| Compound | System | Method | N kinetic energy perpendicular to the surface at 66.49 fs [eV] | N kinetic energy perpendicular to the surface at 122 fs [eV] | N kinetic energy perpendicular to the surface at 144.46 fs [eV] | N kinetic energy perpendicular to the surface at 160.36 fs [eV] | N kinetic energy perpendicular to the surface at 174.63 fs [eV] |
|---|---|---|---|---|---|---|---|
| initially bare TiN(100), then modified (N replaced by 3 Cl: 2.8 per nm²) | recoil ejection of N from the surface, kick along the outward normal to the N atom, which has 4 N-Ti bonds to the surface and lies 2.65 Å below the highest atom, 0.71 nm² cell at 0 K, one trajectory after a recoil of 11.79 eV | r2SCAN molecular dynamics | 0.13 | 0.30 | 0.62 | 0.95 | 1.00 |